M-phase (P21/c) Hf0.5Zr0.5O2 (001) film with 2 layers of metal ions and vacuum on both sides, alternating Hf and Zr planes, 2 O per surface per 27 Å² cell replaced by 2 F each | r2SCAN+rVV10 (remark: not checked against measurements) | surface stress along the cell's 5.11 Å edge (positive if tensile) -0.13 N/m | surface stress perpendicular to the cell's 5.11 Å edge (positive if tensile) -0.55 N/m | magnitude of the shear surface stress along the cell's 5.11 Å edge 1.19 N/m